Within PBEsol+D3, a Br atom occupying a Se lattice site in monoclinic Se2Si [C2/c] (1 in 24) (remark: doubtful: the moment doesn't fit the electron count, so bands are partly filled on this k-mesh) is found to have a net spin moment of the cell of 0.502 μB and a largest spin moment on one atom of 0.061 μB.
Within LDA, monoclinic O4SiSn [Pc] is found to have a computed widest gap near the Fermi level of 2.824 eV and a computed gap between filled and empty levels of 2.824 eV.
Within HSEsol, an atomically thin sheet of monoclinic ReS4Ta [Pm] (1 layer) is found to have a computed band gap of 1.90 eV.
Within PBEsol, the (001) surface of orthorhombic LaTiO3 [Pnma] (8.3 Å film) is found to have a surface energy of 1.26 J/m2.
Within PBE+D3(BJ), α-GaGeTe is found to have an energy of formation of -0.21 eV/atom.
Within PBE, the (111) surface of cubic SnTi3 [Pm-3m] (4.8 Å film) is found to have a density of states within about 0.2 eV of the Fermi level of 2.040 states/eV per atom.
The (11-20) surface of hexagonal BiNa6Sb [P-6m2] (5.4 Å film) was studied in PBE, where its surface energy equals 0.26 J/m2.
A sheet of beta-PbO [Pbcm] (1 layer) was studied in PBE+D3, where its ionization energy equals 4.65 eV.